DFT results

ωB97M-V//ωB97X-D3(BJ) gives gaseous Al2Cl6 (name: aluminium trichloride dimer) a Cl 3p contribution to the orbital occupied by the extra electron in the rearranged anion of 44 %, an Al 3p contribution to the orbital occupied by the extra electron in the rearranged anion of 24 %, an Al 3s contribution to the orbital occupied by the extra electron in the rearranged anion of 19 %, an added-electron MO fraction not in occupied free-atom subshells, rearranged anion of 12 % and a root-mean-square (RMS) radius of the attached electron's orbital in the structurally rearranged anion of 2.2 Å.